- Co7Au2 (P-31m): HSE magnetic moment per atom 1.6 μ_B/atom
- UCo2In (Fm-3m): r²SCAN (remark: doubtful) magnetic moment per atom 0.6 μ_B/atom
- FePd6Ni2 (Fmmm), +2.4% biaxial strain in the (001) plane: r²SCAN magnetic moment per atom 0.8 μ_B/atom
- AmOCl (P4/nmm), +2.25% uniaxial strain along [110], other dimensions held: r²SCAN magnetic moment per atom 2.0 μ_B/atom
- KOsBr6 (R-3m), at 1 GPa: LDA magnetic moment per atom 0.3 μ_B/atom
- Sc2Fe2CoAl (C2/m): TM magnetic moment per atom 0.6 μ_B/atom
- Sr3MgFe2O9 (P-3m1): SOGGA11 magnetic moment per atom 0.0 μ_B/atom
- Ni2SbPO8 (Imm2): r²SCAN magnetic moment per atom 0.2 μ_B/atom
- SrVF6 (C2/m), on the lattice of SrMoF6: GGA-PBEsol magnetic moment per atom 0.1 μ_B/atom
- Zr4CrFe3 (P4/mmm): GGA-PBEsol magnetic moment per atom 0.2 μ_B/atom
- LaFeAl2O6 (P4/mmm): HSE (remark: not the ground state) magnetic moment per atom 0.5 μ_B/atom
- Ba2NiF6 (I4/mmm): r²SCAN magnetic moment per atom 0.2 μ_B/atom